DFT results

At the r²SCAN + spin-orbit coupling level, Pd₈In₂Se (palladium indium selenide) [P4/mmm] (after r2SCAN structural relaxation) shows a ballistic conductance per area (across the (001) plane) of 0.181 ×10¹⁵ S/m², a ballistic conductance per area (across the (100) plane) of 0.274 ×10¹⁵ S/m², a ballistic conductance per area (across the (110) plane) of 0.273 ×10¹⁵ S/m², a ballistic conductance per area (across the (101) plane) of 0.269 ×10¹⁵ S/m² and a ballistic conductance per area (across the (111) plane) of 0.274 ×10¹⁵ S/m². According to PBEsol ΔSCF on r²SCAN+rVV10 geometries, a C atom (bonded to 3 H and C; one of 2 alike) of intact adsorbed iPrOH on uncovered (0001) face of ruthenium (θ = 0.99 nm⁻²) has a core-level C 1s binding energy (from the Fermi level, calibrated to one measured line) of 284.52 eV. At the DFT-r2SCAN level, the H-H pair (Hᵢ–Hᵢ) in wurtzite AlN (q = 0) (remark: such values missed their lab check) shows an initial-state N 1s binding-energy shift from the perfect crystal (mean over 3 atoms 2.2 Å from the defect's centre, the lower in value of 2 sorts there) of -0.08 eV and an initial-state N 1s binding-energy shift from the perfect crystal (mean over 3 atoms 2.2 Å from the defect's centre, the higher in value of 2 sorts there) of 0.08 eV. At the HSE06 ΔSCF on r²SCAN geometries level, the vacancy-Si pair (VGa–SiGa) in zinc-blende AsGa [F4̄3m] (charge -2, atom: As with 1 Si at 2.36 Å and 2 Ga at 2.46 Å, 2.3 Å from the defect) (remark: such values missed their lab check; one k-point can split like atoms by about 0.3 eV) shows a core-level As 3d binding-energy shift (relative to the perfect crystal) of -0.72 eV. At the transition-state theory with Eckart tunneling on CCSD(T)//ωB97X-D3(BJ) level, PtCl₂(CO)₂ + HCl → PtHCl₃(CO)₂ (gas phase, oxidative addition) (remark: the same calculation in ωB97M-V missed its lab check on rates; may be far slower at low pressure; its basis overbinds saddles with such heavy atoms, so the barrier is probably too low) shows a log10 of the rate constant in cm³ molecule⁻¹ s⁻¹ (100 °C, high-pressure limit) of -41.5, a log10 of the rate constant in cm³ molecule⁻¹ s⁻¹ (200 °C, high-pressure limit) of -35.5, a log10 of the rate constant in cm³ molecule⁻¹ s⁻¹ (300 °C, high-pressure limit) of -31.6 and a log10 of the rate constant in cm³ molecule⁻¹ s⁻¹ (400 °C, high-pressure limit) of -28.8. At the r²SCAN+rVV10 level, the etch step (*O)3Sn(OH) + HCl(g) → (*O)3SnCl + H2O(g) (HCl replacing OH; Sn in place of the reacting Si atom) on (101)-oriented α-cristobalite SiO₂ with 4.9 single surface silanol groups per square nanometer (1.63 nm² surface cell) shows a highest occupied level of the slab (before the step, relative to vacuum) of -8.28 eV, a lowest unoccupied level of the slab (before the step, relative to vacuum) of -3.25 eV, a highest occupied level of the slab (after the step, with any gaseous product gone, relative to vacuum) of -8.12 eV and a lowest unoccupied level of the slab (after the step, with any gaseous product gone, relative to vacuum) of -3.20 eV. According to r²SCAN+rVV10//rev-vdW-DF2, the reaction CH3CH* → CH3* + CH* on Al/Ir-terminated IrAl(110) (remark: not checked against measurements) has a reaction energy (each species adsorbed separately) of 0.30 eV. According to transition-state theory on r²SCAN+rVV10, MoOCl4 adsorbed on clean (0001) facet of Co (0.84 nm² supercell) (remark: the adsorbed molecule has a nearly broken bond) has a Arrhenius activation energy of molecular desorption (250 °C) of 4.27 eV, a log10 of the prefactor of molecular desorption in s⁻¹ (250 °C) of 17.1, a log10 of the rate constant of molecular desorption in s⁻¹ (150 °C) of -33.8, a log10 of the rate constant of molecular desorption in s⁻¹ (250 °C) of -24.0, a log10 of the rate constant of molecular desorption in s⁻¹ (350 °C) of -17.4 and a log10 of the rate constant of molecular desorption in s⁻¹ (450 °C) of -12.7. According to ωB97M(2)//PBE0-D3(BJ), the gas-phase reaction ReCp(C2Me2)(CO)2 → ReCp(C2Me2)(CO) + CO (C2Me2: 2-butyne) (remark: not checked against measurements) has a bond dissociation enthalpy at 298 K of 142.9 kJ/mol. According to optB88-vdW//rev-vdW-DF2, the reaction CHOH* → CH* + OH* on Ni-terminated δ-Ni2Si(100) (axes b < a < c) (remark: the same calculation in rev-vdW-DF2 missed its lab check) has an activation barrier from the adsorbed reactant of 0.99 eV. At the ωB97M-V/SMD//B3LYP-D4 level, the second intermediate in the aqueous cleavage of the Si-N bond of Si(NH2)2-NH in the ring Si(NH2)2NH(SiH2NH) (a cluster model of silicon nitride) by H3PO4 (3 further explicit waters, etchant at 1 mol/L, associative path; at this point: adduct) shows a Si-N Wiberg bond order (bond to the leaving group) of 0.39, an intrinsic atomic orbital charge on the central Si of 1.74 e, an intrinsic atomic orbital charge on the leaving N of -0.96 e and a Si-O Wiberg bond order (new bond) of 0.66. According to harmonic transition-state theory on r²SCAN+rVV10//rev-vdW-DF2, the decomposition of surface-bound WHCl₅ to surface-bound WCl₅ and hydrogen adatom on W(110) (remark: the same calculation in rev-vdW-DF2 missed its lab check on barriers; the saddle is mainly another motion than the bond's breaking) has a log10 of the backward rate constant in s⁻¹ (300 °C, per site at unit coverages) of 0.1. According to DFT-HSE06, a Pt dopant on a Ga site (PtGa) in InGaZnO₄ (indium gallium zinc oxide) [P2/m] (ordered cation arrangement, most stable geometry at each charge q) (remark: the supercell may bias an open shell's anisotropy; not checked against measurements) has a transition level above the valence band top at a hydrostatic volume change of -1.5% (0/-1) of 2.466 eV, a transition level above the valence band top at a hydrostatic volume change of +1.5% (0/-1) of 2.418 eV, a transition level above the valence band top at -2% biaxial strain in the (001) plane (0/-1) of 2.630 eV, a transition level above the valence band top at +2% biaxial strain in the (001) plane (0/-1) of 2.250 eV, a transition level above the valence band top at -1% strain under uniaxial stress along [100] (0/-1) of 2.465 eV and a transition level above the valence band top at +1% strain under uniaxial stress along [100] (0/-1) of 2.423 eV. According to rev-vdW-DF2, a lone Pd adatom on H/Si(111) with every first-layer Si atom bearing one H (remark: the same calculation in r2SCAN+rVV10 missed its lab check on metal adatoms; it lies within the top layers, so is no ordinary adatom) has an adsorption energy from the free atom (negative if bound) of -3.032 eV. According to transition-state theory on ωB97M-V//r²SCAN+rVV10, the reaction O-H* + Ru(EtCp)2 → O-Ru(EtCp)* + EtCpH (Ru(EtCp)2 = bis(ethylcyclopentadienyl)ruthenium) at a full inhibitor layer of butylphosphonic acid (bound by BuPO3H2 + OH* → PC4H10O3* + H2O; 5.4 per nm²) on amorphous Al₂O₃ with 7.2×10¹⁴ OH/cm² (1.11 nm² supercell, gas pressure 10 Pa) (remark: not checked against measurements; from a constrained structure, not a true saddle; one patch of a glass that a learned potential made; the reference layer relaxed to a lower form; the slab has a lower form; with estimated vibrations) has a log10 of the rate constant of the reaction from the adsorbed state in s⁻¹ (250 °C) of -105.9. At the ωB97M-V/SMD//B3LYP-D4 level, the aqueous cleavage of the Si-Ge bond of Si(GeH3)2F-GeH3 (a cluster model of SiGe) by OH⁻ (3 further explicit waters, etchant at 1 mol/L, associative path) (remark: this method missed its lab check; no saddle was found, so a constrained structure stands in for it) shows a Gibbs energy of the second transition state relative to the separated reactants (Si-Ge breaks, 25 °C) of -12.8 kJ/mol. At the r²SCAN + T-matrix and Boltzmann transport level, Au on Si's site in 4H-SiC [P63mc] (4H polytype, hexagonal (h) Si site, charge -1, 2 unpaired electrons, no free-carrier scattering, 1e20 defects/cm³, 300 K, relaxation-time approximation) (remark: this method missed its lab check on dopants that give free carriers; the defect's scattering is probably a little low; leaves out scattering by the defect's spin or reorientation; the force constants are rough; sensitive to a small gap between the defect's levels) shows a phonon frequency (below which 50% of the heat is carried) of 7.1 THz and a phonon mean free path (below which 50% of the heat is carried) of 54 nm. At the r²SCAN on r²SCAN+rVV10 geometries level, a substrate-free HfO₂ film with a thickness of 8 cation layers, cut parallel to the (101) plane of the polar Pca21 crystal (polar axis ∥ c, biaxial strain ε = -3%, 1 × (OH⁻ on the +P face, H⁺ on the −P face) added per 34 Å² surface cell) (remark: not checked against measurements; sensitive to the arrangement of H) shows a vacuum level at the polarization's positive face minus that at its negative face of 0.09 eV. At the ωB97M-V//PBE0-D3(BJ) level, the gas-phase reaction [YMe3]2 → 2 YMe3 (remark: not checked against measurements) shows a dissociation enthalpy at 298 K of 221.0 kJ/mol, a Gibbs energy of reaction at 298 K and 1 bar of 161 kJ/mol, a Gibbs energy of reaction at 500 K and 1 bar of 122 kJ/mol and a Gibbs energy of reaction at 700 K and 1 bar of 84 kJ/mol. According to DFT-PBEsol, polar Pca2₁ Hf₀.₅Zr₀.₅O₂ containing Sc on 6.25% of cation sites together with compensating O-site vacancies on 1.56% of O sites (single-domain (001) epitaxial film at +3% in-plane biaxial strain, single Hf₁₅Zr₁₅Sc₂O₆₃ SQS, 1 ∥ long axis, 3 ∥ polarization defined relative to the fluorite phase) (remark: not checked against measurements) has an elastic constant C44 of 72 GPa, an elastic constant C55 of 48 GPa and an elastic constant C66 of 81 GPa. At the DFT-r2SCAN level, an In atom (bonded to 5 O; 3.12 Å from the defect) at interstitial H (charge -1; as a hydroxyl; nearest metals Ga at 2.4 Å, Ga at 2.5 Å, In at 2.6 Å, Zn at 3.0 Å and In at 3.1 Å) in amorphous indium gallium zinc oxide with an atomic ratio of In:Ga:Zn = 5:1:3 (remark: such values missed their lab check, which had only other elements; a learned potential made the glass; it may ionize in a larger cell; metals trap two of the electrons, and in HSE06 such forms are almost never as stable as charge +1; includes a lasting rearrangement of the glass) shows a quadrupole coupling C_Q of ¹¹⁵In of -230 MHz and a field-gradient asymmetry η of 0.05. According to PBEsol on r²SCAN geometries, the (111) extrinsic stacking fault in BeTe (beryllium telluride) [F4̄3m] (remark: not checked against measurements) has a fault energy of 10.9 mJ/m². At the DFT-r2SCAN level, a Zn atom (bonded to 3 O and 1 H; to 4 O without the defect; 1.71 Å from the defect) at an O vacancy holding two H (charge 0; as two H on metals; the missing O was bonded to 2 Ga and 1 Zn; nearest metals Ga at 1.9 Å, Ga at 2.0 Å, Zn at 2.2 Å, Ga at 3.1 Å and Ga at 3.2 Å) in amorphous indium gallium zinc oxide with an atomic ratio of In:Ga:Zn = 1:3:2 (remark: such values missed their lab check; a learned potential made the glass) shows a quadrupole coupling C_Q of ⁶⁷Zn of 19.9 MHz and a field-gradient asymmetry η of 0.71. At the LAK + Boltzmann transport with a constant mean free path level, Lu₃Ni₇B₂ (lutetium nickel boride) [P6₃/mmc] (after r2SCAN structural relaxation) (remark: not checked against measurements) shows a transverse orbital magnetoresistance Δρ/ρ (averaged over three axes, with field times mean free path at 100 T nm) of 2.3 %, a transverse orbital magnetoresistance Δρ/ρ (averaged over three axes, with field times mean free path at 1000 T nm) of 50 %, a longitudinal orbital magnetoresistance Δρ/ρ (averaged over three axes, with field times mean free path at 100 T nm) of 1.0 % and a longitudinal orbital magnetoresistance Δρ/ρ (averaged over three axes, with field times mean free path at 1000 T nm) of 18 %. According to harmonic transition-state theory on RPBE//rev-vdW-DF2, the reaction SiHBr* → SiH* + Br* on Si-terminated TaSi2(10-12) has a log10 of the backward rate constant in s⁻¹ (300 °C, per site at unit coverages) of 4.6. According to rev-vdW-DF2, Ni(acac) adsorbed on Ni(111) (acac: acetylacetonate) (remark: this method missed its lab check) has a formation energy (against Ni(s), CH4(g), H2O(g) and H2(g)) of 5.05 eV. At the transition-state theory on PBE0-D3(BJ) level, the gas-phase reaction Ir(MeCp)(C2H4)2 + NH3 → Ir(NH2)(C2H4)2 + MeCpH (remark: not checked against measurements; the saddle lies below the separated products; the barrier from the reactants' complex may be much higher) shows a log10 of the rate per molecule in s⁻¹ under 100 Pa of the co-reactant (200 °C) of -15.1, a log10 of the rate per molecule in s⁻¹ under 100 Pa of the co-reactant (300 °C) of -12.2 and a log10 of the rate per molecule in s⁻¹ under 100 Pa of the co-reactant (400 °C) of -10.1. At the PBE0-D3(BJ)//ωB97X-D3(BJ) level, gaseous SnH (name: tin monohydride) (remark: not checked against measurements) shows a vertical ionization energy of 7.35 eV, an adiabatic ionization energy of 7.35 eV, a vertical electron affinity of 1.19 eV, an adiabatic electron affinity of 1.21 eV and an anion vertical detachment energy of 1.20 eV. According to RPBE//r²SCAN+rVV10, the reaction AsHC(CH3)3* → AsH2* + CH2C(CH3)2(g) (β-hydride elimination; the group's β H atom goes to the As atom that bore the alkyl) at the two atoms of one dimer (Ge-AsHC(CH3)3 and Ge-H) on otherwise H-terminated Si(001)-(2×1) with a top layer of Ge (2.36 nm² surface cell) (remark: not checked against measurements) has a reaction energy (to the separated products) of 0.41 eV, a reaction energy (to the adsorbed products, before desorption) of 0.50 eV and a desorption energy of the gaseous product of -0.09 eV. According to r²SCAN on r²SCAN+rVV10 geometries, an M-phase (P21/c) HfO₂ (1̄11) film with 6 layers of metal ions and vacuum on both sides (2×1 cell, bare, doped with 2 Al for Hf and 1 O vacancy per 87 Å² cell, dopants in the outermost cation layer) (remark: not checked against measurements) has a solution energy (taking up corundum and giving off monoclinic HfO2) of 0.679 eV per Al and a change on doping in the vacuum-level step (face near the dopants minus far face) of -0.46 eV. According to ωB97X-D3(BJ), gaseous Sn(CH2tBu)Cl3⁺ (doublet, cation of: trichloro(neopentyl)tin) (remark: the ion is at best metastable) has a zero-point energy of 4.153 eV. According to ωB97M-V//ωB97X-D3(BJ), gaseous Zr(NEtMe)2⁻ (doublet, anion of: bis(ethylmethylamido)zirconium) has an electronic energy of the quartet relative to the doublet of 0.57 eV.